First-principles data

Calculations on the aqueous cleavage of the In-As bond of In(OH)2(H2O)-AsH2 (a cluster model of InAs) by acid hydrolysis with H3O⁺ (no further explicit waters, etchant at 1 mol/L, hydrolysis) with LC-ωPBE-D3(BJ)/SMD//B3LYP-D4 (remark: this method missed its lab check; the metal has fewer neighbors than in many solids, so may react far more easily than its film; the metal may hold too few waters; with so few waters the barrier may be far off; ωB97M-V's barriers on metals are below measured ones) yield an activation free energy at 25 °C (largest rise from the reactants or any earlier minimum) of 104.5 kJ/mol and a log₁₀(k_TST/s⁻¹) per bond (25 °C, [etchant] = 1 M) of -5.5.
With GGA-PBEsol, we obtain for the band of the Al-O stretch of OH bonded to two Al and Ru (2 modes per cell) at the reacting site after the step Ru(dmbd)(CO)3 → Ru(dmbd)(CO)2* + CO (dmbd = 2,3-dimethylbutadiene) on hydroxyl-terminated α-Al2O3(0001) (15.3 μ-OH/nm²) (in-plane cell area of 1.4 nm²) (remark: not checked against measurements; the product may have lower forms) a surface-normal component of the infrared intensity per cell of 83 km/mol.
Calculations on a surface N atom (bonded to 3 Al, and to B of the adsorbate; 0.1 Å below the adsorbate-free surface's top heavy atom) beside intact adsorbed BF3 on bare AlN(10-10) (coverage 1.08 per nm²) with r²SCAN+rVV10 (remark: at best metastable, as a reacted form is lower; a bond of the surface opens) yield a shortest N–Al bond length of 1.90 Å, a d_max(N–Al) of 1.92 Å and a N–B(ads) bond length of 1.56 Å.
Calculations on the third transition state in the aqueous cleavage of the Si-O bond of Si(OH)3-OSi(OH)3 (a cluster model of SiO2) by HF (4 further explicit waters, etchant at 1 mol/L, associative path; at this point: Si-O breaks) with B3LYP-D4/C-PCM yield a distance between the central Si and the leaving O of 2.237 Å and a modulus of the imaginary frequency ωi of 121 cm⁻¹.
Calculations on a Ga atom (neighbours O at 1.84, 1.91, 1.91, 1.96 and 2.06 Å; nearest metal Zn at 2.82 Å; 4.31 Å from the defect) at an O vacancy holding one H (charge 0; as H on metal; the missing O was bonded to 2 Ga and 1 Zn; nearest metals Ga at 1.7 Å, Ga at 1.9 Å, Zn at 2.0 Å, Zn at 3.1 Å and Ga at 3.3 Å) in amorphous Ga-Zn oxide (Ga:Zn = 2:1) with LAK on r²SCAN geometries (remark: a learned potential made the glass; it may ionize in a larger cell; this form is never the stable one in HSE06) yield a s contribution to the local spin moment in the PAW sphere of 0.005 electrons, an atomic p spin population (PAW sphere) of 0.003 electrons and a nd↑ − nd↓ in the atom's PAW sphere of 0.001 electrons.
Calculations on AlHCl2* → AlCl2* + H* on Co(0001) with RPBE//rev-vdW-DF2 (remark: no saddle, as the path falls straight to the products; the top lies below the separated reactants or products) yield a highest energy on the proposed pathway, relative to the vapour-phase reactant of -0.68 eV.
With PBEsol on HSE06 geometries, we obtain for a Ge–Mg defect pair (Ge_Si–Mg_Si) in beta-Si3N4 (charge -1, spin 1/2, about Cs symmetry, nucleus: Si with 4 N at 1.73 to 1.74 Å, 3.31 Å from the atom with the most spin, mean of 2 alike) (remark: the isotropic part lacks core polarization) an A_iso(²⁹Si) of 3.58 MHz and an axial spin-dipolar term b of the ²⁹Si A-tensor (A∥ = a_iso + 2b) of -0.48 MHz.
With r²SCAN, we obtain for cleavage fracture on a (10-10) plane decorated with B_N substitutional defects in hexagonal TaN [P-6m2] (WC-type structure, 2.95 B per nm² or 1 per 4 primitive cells of the plane, neutral cell, cut between atomic planes 1.70 Å apart, with N outermost on one side and Ta on the other, with B on the relaxed surface after cleaving) (remark: r2SCAN probably overstates the clean faces' magnetism; the clean faces are a reconstruction, which may need heat to form) a vacuum work function (of the face with B, on the side cut with Ta outermost) of 4.38 eV.
With r²SCAN, we obtain for an O atom (neighbours In at 2.12 Å (which has 5 O), In at 2.14 Å (5 O), Zn at 2.15 Å (4 O), In at 2.19 Å (5 O); 2.6 Å from the defect) at an O vacancy with one H 3.6 Å away (charge -1; as H on metal; the missing O was bonded to 1 In and 3 Zn; the metals nearest to the vacant site are In at 2.0 Å, Zn at 2.1 Å, In at 2.4 Å, In at 2.6 Å and Zn at 3.1 Å) in amorphous In-Zn oxide (In:Zn = 1:1) (remark: not checked against measurements; a learned potential made the glass; it may ionize in a larger cell; metals trap two of the electrons, and in HSE06 such forms are almost never as stable as charge +1; without the cell's charged background, about 0.2 eV higher per unit of positive charge; with the core hole its sign may differ) an initial-state O 1s core-level binding energy shift relative to the O average in the defect-free film of 0.57 eV and a change in the atom's initial-state O 1s binding energy on introducing the defect of 0.63 eV.
With r²SCAN+rVV10, we obtain for wurtzite GaN with Li on 16.7% of the cation sites and Ta on 16.7% of the cation sites (stress-free, one quasi-random Ga32Li8Ta8N48 cell) an effective coordination number of N of 3.8 and an average length of bonds to N of 1.959 Å.
Calculations on wurtzite-type AlN doped with zinc on 4.17% of the cation sites and oxygen on 4.17% of the anion sites (0 GPa, one Al46Zn2N46O2 quasirandom supercell, spatially uniform +P to −P switching through P6_3/mmc) with r²SCAN+rVV10 (remark: this method missed its lab check; real films switch at far lower fields) yield an intrinsic Ec from the steepest slope of the path (forward) of 31.3 MV/cm and a theoretical intrinsic coercivity from the steepest slope of the polarization-reversal path, backward of 31.4 MV/cm.
Calculations on a substitutional Ca dopant (Ca_Ti) in hexagonal Ti [P6_3/mmc] with optB86b-vdW on r²SCAN geometries (remark: not checked against measurements) yield a dissolution energy of Ca, referenced to bulk Ca of 1.90 eV.
Calculations on Lu on Hf's site next to Ti on Hf's site in monoclinic HfO2 [P21/c] (charge +1, spin 1, about C1 symmetry, nucleus: Lu with 7 O at 2.14 to 2.30 Å, part of the defect, 3.88 Å from the atom with the most spin) with HSE (remark: the isotropic part lacks core polarization) yield an isotropic ¹⁷⁵Lu hyperfine coupling a of -16.9 MHz and an anisotropic ¹⁷⁵Lu hyperfine constant b (A∥ = a + 2b) of -0.51 MHz.
Calculations on cubic CoSi2 [Fm-3m] (fluorite structure, (111)[11-2] shear, other stress components relaxed) with r²SCAN (remark: past the first instability in r2SCAN) yield a stiffness of the softest long-wavelength acoustic mode at a shear strain of 21% of -4.4 GPa, a stiffness of the softest long-wavelength acoustic mode at a shear strain of 24.5% of -0.8 GPa and a stiffness of the softest long-wavelength acoustic mode at a shear strain of 28% of -3.4 GPa.
With RPBE on r²SCAN geometries, we obtain for Al-site W (W_Al) in cubic PtAl2 [Fm-3m] (remark: not checked against measurements) a W impurity formation energy, referenced to bulk W and bulk Al of 2.58 eV.
With HISS, we obtain for Pt on Si's site next to interstitial F in diamond cubic Si [Fd-3m] (net spin 0 μB at charge +1 and 1 μB at charge 0, in a metastable form at charge 0) (remark: it has rearranged away from the named sites; such barriers missed their lab check, and real ones can be far lower) a Marcus barrier for conduction-band electron capture by the +1 charge state of 0.22 eV, a height of the crossing point above the initial-state minimum in the configuration coordinate diagram, hole capture at q = 0 of 1.94 eV and a ΔEb for h⁺ capture (Marcus), initial charge state 0 of 2.31 eV.
With B3LYP-D4/C-PCM, we obtain for the second intermediate in the aqueous cleavage of the Si-O bond of Si(OH)F2-OH by H2F3⁻ (3 further explicit waters, etchant at 1 mol/L, associative path; at this point: adduct) a distance between the central Si and the leaving O of 1.855 Å.
With GGA-PBEsol, we obtain for perovskite-phase SrTiO3 with Ca occupying 1 of the Sr sites and Zr occupying 1 of the Ti sites in 8 formula units (single stress-free SQS cell, P1) (remark: not checked against measurements) a minimum Γ-point optical phonon wavenumber (40-atom cell, without LO/TO splitting) of 50 cm⁻¹ and a max. optical phonon freq. at Γ (40-atom cell, no NAC) of 819 cm⁻¹.
Calculations on gaseous FeC10H28N2Si2, the monomer of Fe2(hmds)2(NHtBu)2 (from the crystal with space group P21/c, 2 formula units per primitive cell, an ordered model of a disordered crystal) with rev-vdW-DF2 (remark: the crystal's bond lengths may be wrong, to judge by measurements) yield a μ of 1.10 D.
Calculations on a Ga atom (bonded to 4 O; 3.90 Å from the defect) at an O vacancy holding one H (charge -1; as H on metal; the missing O was bonded to 1 In, 1 Ga and 2 Zn; nearest metals Zn at 1.6 Å, Zn at 1.8 Å, Ga at 2.2 Å, In at 2.3 Å and Zn at 2.6 Å) in In-Ga-Zn oxide (amorphous, 1:3:6 metal atomic ratio) with LAK on r²SCAN geometries (remark: such values missed their lab check; a learned potential made the glass; it may ionize in a larger cell; metals trap two of the electrons, and in HSE06 such forms are almost never as stable as charge +1) yield a nuclear quadrupole coupling constant C_Q of ⁷¹Ga of -7.9 MHz.
With BEEF-vdW on rev-vdW-DF2 geometries, we obtain for an ordered monolayer of the phosphonic acid C11H25O4P (R-PO(OH)2 → RPO3H* + H*, R = 11-hydroxyundecyl, H* on a surface anion) on bare GaN(10-10) surface (3.04 molecules/nm², 1 per cell) (remark: this kind of calculation missed its lab check; such changes were mostly too negative; protons moved, so the layer isn't quite the equation's product) a work function change upon coating (vacuum level shift, no band bending) of 0.77 eV.
With rev-vdW-DF2, we obtain for AlH(CH3) adsorbed on Al/Ni-terminated NiAl(110) precovered with 2.4 acac per nm² (1.64 nm² cell, acac: acetylacetonate) (remark: this method missed its lab check on clean surfaces; the clean surface's cell may differ in width) an adsorption energy difference from the bare surface (positive if weaker) of -0.45 eV.
Calculations on HCHO* → HCO* + H*, Ru(0001), 1.9 chd nm⁻² precoverage (1.59 nm² cell, chd: 1,3-cyclohexadiene) with r²SCAN+rVV10//rev-vdW-DF2 (remark: the same calculation in rev-vdW-DF2 missed its lab check on clean surfaces' barriers; the clean surface's cell may differ in width) yield a difference in gas-referenced transition-state energy between the covered and clean surfaces (covered − clean) of -0.03 eV.
With PBEsol ΔSCF on r²SCAN geometries, we obtain for a La–H defect pair (La_Hf–H_i) in ordered Hf0.5Zr0.5O2 [Pc] (polar orthorhombic phase, Hf and Zr in alternate (001) planes, charge -2, atom: Zr with 7 O at 2.01 to 2.29 Å and 1 H at 2.02 Å, 2.0 Å from the defect) (remark: such values missed their lab check, which had only other elements) an EB(Zr 3d) − EB(Zr 3d, perfect crystal) of -0.65 eV.
Calculations on an O atom (bonded to 2 In and 2 Zn; 3.46 Å from the defect) at interstitial H (charge -1; as a hydroxyl; nearest metals In at 2.4 Å, Zn at 2.5 Å, Zn at 2.5 Å, In at 2.6 Å and Zn at 3.4 Å) in amorphous In-Zn-O with In:Zn = 1:2 with r²SCAN (remark: such values missed their lab check; a learned potential made the glass; it may ionize in a larger cell; metals trap two of the electrons, and in HSE06 such forms are almost never as stable as charge +1) yield a NQCC C_Q for ¹⁷O of 1.27 MHz and an asymmetry parameter η of the electric field gradient tensor of 0.74.
Calculations on Hf on Si's site near the interface of monoclinic HfO2(001) on amorphous SiO2 (2.6 Å into the amorphous SiO2 from interface 2, at a site bonded to 4 O) with HSE (remark: one site in one model; includes a wider rearrangement of the stack; involves a charge at which the stack's own anions bond to each other; its depth differs with its charge; this method missed its lab check; includes rebonding) yield a ΔQ (+2/0) of 29.1 amu^½ Å.
Calculations on an ordered monolayer of the sulfonic acid C10H5F17O3S (R-SO3H → RSO3* + ½ H2, R = 1H,1H,2H,2H-perfluorodecyl) on bare RuAl(110) (2.66 molecules per nm², 1 per cell) with r²SCAN+rVV10 on rev-vdW-DF2 geometries (remark: this kind of calculation missed its lab check; r2SCAN+rVV10's magnetism here may be an artefact; such changes were mostly too negative) yield a ΔWF upon coating of -0.41 eV.
With r²SCAN + T-matrix and Boltzmann transport, we obtain for As on Zn's site in ZnInGaO4 [R3m] (ordered model, charge +1, no free-carrier scattering, 1e20 defects/cm³) (remark: this method missed its lab check on dopants that give free carriers; the defect's scattering is probably a little low; the real, disordered material conducts heat much less well) a mean phonon-defect scattering rate at 0.5 THz (force-constant perturbation only) of 0.055 ns⁻¹ and a mean phonon-defect scattering rate at 1 THz (force-constant perturbation only) of 1.2 ns⁻¹.
Calculations on the gas-phase protolysis Pt(CH3)(cod)F + HF → Pt(cod)F2 + CH4 (cod: 1,5-cyclooctadiene) with r²SCAN-D4//ωB97X-D3(BJ) (remark: the same calculation in ωB97M-V missed its lab check on activation energies) yield an enthalpy barrier at 298 K with respect to the free reactants on the singlet potential energy surface of 96.8 kJ/mol.
Calculations on Mo-site K (K_Mo) in rhombohedral MoS2 with r²SCAN+rVV10 with HSE06 band edges (remark: a charge may not be stable; an unsure finite-size correction) yield a transition level ε(2-/3-) measured from the VBM of 1.31 eV and a transition level ε(2-/3-) measured down from the CBM of 0.11 eV.
With HSE06 on r²SCAN geometries, we obtain for an O atom (bonded to 2 In and 1 Ga; 3.05 Å from the defect) at an O vacancy (charge +2; the missing O was bonded to 1 In and 2 Ga; nearest metals In at 2.3 Å, Ga at 2.3 Å, Ga at 2.4 Å, In at 2.9 Å and In at 3.4 Å) in amorphous In-Ga-Zn oxide (In:Ga:Zn = 3:2:1) (remark: such values missed their lab check; a learned potential made the glass; includes a lasting rearrangement of the glass) a NQCC C_Q for ¹⁷O of 6.61 MHz.
Calculations on O-site N (N_O) in cubic In2O3 (C1-symmetric defect with net charge +3) with HSE06 at r²SCAN's lattice yield a bond length r(N–O) in the defect centre of 1.252 Å.